Q: What does r²SCAN on HSE06 geometries give for Nb on Hf's site next to interstitial F in monoclinic HfO2 (space group P21/c) (charge -2, spin 1, about C1 symmetry, nucleus: Hf with 7 O at 2.00 to 2.32 Å, 3.8 Å from the atom with the most spin) (remark: hardly checked against measurements for such a metal; the isotropic part lacks core polarization)?
A: The isotropic ¹⁷⁷Hf hyperfine coupling a is 4.74 MHz and the axial ¹⁷⁷Hf hyperfine coupling b (A∥ = a + 2b) is 0.31 MHz.